DFT results

transition-state theory on r2SCAN+rVV10 predicts that butylamine adsorbed on methylated amorphous SiO2 (a model of SiOCH), with 2.8 Si-CH3 and 1.4 OH per nm² (1.45 nm² cell, gas at 10 Pa) (remark: not checked against measurements; one patch of a glass that a learned potential made; the slab may have a lower form) has a lg θeq for molecular adsorption at 250 °C, with no reactions considered of -4.4.
transition-state theory on r2SCAN+rVV10 gives Mo(CO)6 adsorbed on a full inhibitor layer of benzotriazole (bound by benzotriazole + OH* → C6H4N3* + H2O; 3.6 per nm²) on amorphous Al2O3 with 7.2 OH per nm² (1.11 nm² cell, gas at 10 Pa) (remark: not checked against measurements; one patch of a glass that a learned potential made; the slab has a lower form; with estimated vibrations) a lg θeq for molecular adsorption at 250 °C, with no reactions considered of -7.5.